Crystal & System & Functional & Remark & Result \\
\hline
polar orthorhombic (Pca21) HfO2 with Ca on 6.25% of the cation sites and Ta on 12.5% of the cation sites & stress-free, one quasi-random Hf26Ta4Ca2O64 cell, single domain, axis 1 the long one and 3 along the polarization as counted from fluorite & r2SCAN & not checked against measurements; the atoms moved further after the cell was relaxed, which leaves some stress & elastic stiffness constant C$_{44}$ 89 GPa; elastic stiffness constant C$_{55}$ 82 GPa; elastic stiffness constant C$_{66}$ 127 GPa \\
CH$_3$C(O)$_2$CHC(CH$_3$)O* → acac* + O* on the Rh(100) surface & acac: acetylacetonate & RPBE//rev-vdW-DF2 & - & E$_a$ from the adsorbed reactant 0.26 eV \\
aqueous oxidation of the Si-Si bond of SiH(SiH$_3$)(OH)-SiH$_3$ (a silicon cluster model) by H$_2$O$_2$ with F⁻ & stepwise oxidation mechanism, with 3 additional explicit waters, etchant as a preformed complex at 1 M & ωB97M-V/SMD//B3LYP-D4 & this method missed its lab check & largest free energy barrier at 25 °C measured from the reactants or any preceding minimum 71.6 kJ mol⁻¹; log10(k$_{Eyring}$/s⁻¹) per bond at 25 °C with 1 mol/L pre-associated etchant 0.2 \\
a-In–Ga–Zn–O with cation ratio In:Ga:Zn = 1:1:4 & H atom (neighbours Ga at 1.68 Å (which has 3 O), Zn at 1.75 Å (3 O); nearest O at 2.78 and 2.83 Å) at an O vacancy holding one H (charge 0; as H on metal; the missing O was bonded to 1 Ga and 2 Zn; nearest metals Ga at 1.9 Å, Zn at 2.0 Å, Zn at 2.3 Å, In at 2.8 Å and Zn at 3.5 Å) & r2SCAN & not checked against measurements; a learned potential made the glass; it may ionize in a larger cell; this form is never the stable one in HSE06 & ¹H Fermi contact hyperfine coupling 54.1 MHz; ¹H hyperfine interaction along the principal axis of weakest coupling 51.3 MHz; ¹H HFCC (intermediate-magnitude principal component) 51.7 MHz; largest-magnitude principal value of the ¹H hyperfine tensor 59.2 MHz \\